Calculated properties

At the r2SCAN+D3(BJ) level, trigonal Hf4SnS5Se5 [P3m1] shows a ρ of 6.413 g/cm3, an avg. NN distance rNN of 2.599 Å, a length of lattice vector a of 3.700 Å, a c-axis length of 30.30 Å and a Sn-site bond length averaged over the 6 nearest neighbours of 2.629 Å. At the TASK level, orthorhombic CrFCl2 [Immm] ((001)-plane biaxial strain: +1%) shows a magnetic moment per atom of 0.75 μ_B/atom. According to r2SCAN+rVV10, monoclinic C14H8N2 [P21] (at 1.5 GPa) (remark: doubtful: this method may have relaxed the cell to another structure than the given one) has an electron effective mass m* of 2.10 m₀. According to v2-sregTM, CrZn6Ga6 [C2/m] has a magnetic moment per atom of 0.23 μ_B/atom. According to r²SCAN, monoclinic CoNi7Si2Ge2 [Pm] (at 10 GPa) has an average DOS within approximately ±0.4 eV of the Fermi level of 0.424 states/eV per atom. According to r2SCAN+rVV10, trigonal Ba3SrPb2O6 [P-3m1] has an enthalpy of formation of -2.38 eV atom⁻¹. In experiments on Rb (Im-3m), the shear modulus is 0.91 GPa (bcc, 298 K, annealed), the Young's modulus is 2.35 GPa (bcc), the C11 is 2.96 GPa (bcc), the C12 is 2.44 GPa (single crystal, 298 K), the C44 is 1.71 GPa (cubic, single crystal, 170 K) and the Poisson's ratio is 0.3 (bcc, 298 K). According to PET-OMat-S (machine-learned potential), Rb [Im-3m] has a Voigt–Reuss–Hill shear modulus of 0.59 GPa, a Hill Young's modulus EH of 1.69 GPa, a C11 of 4.16 GPa, a C12 of 3.67 GPa, a C44 of 1.06 GPa and a ν (Hill average) of 0.426. At the r2SCAN+D4 level, kyanite (Al2SiO5) (uniaxial ε_[100] = -2.4%, ε⊥ = 0) shows an electron effective mass m* of 0.43 m₀. At the HSE06 level, cubic Mg2SnSe4 [Fd-3m] ((001)-plane biaxial strain: +1.6%) shows a theoretical smallest valence-to-conduction band gap at the same k-point of 0.467 eV, a total energy per atom referenced to zero strain of 2.764 meV per atom and a ⟨σ∥⟩ (tension positive) of 1.137 GPa. At the optB88-vdW level, tetragonal Zr2MnCu [P4/mmm] (P4/mmm atomic arrangement with 33% mixed pairs) shows an average DOS within approximately ±0.4 eV of the Fermi level of 0.914 states/eV per atom. According to PBEsol, orthorhombic Rb8AgAuBr6 [Immm] (using the Cs8AgAuBr6 cell parameters) has a hole conductivity effective mass (directional harmonic mean) of 2.992 m₀. At the r²SCAN level, cubic TaCu3 [Fm-3m] shows an enthalpy of formation of 0.13 eV atom⁻¹.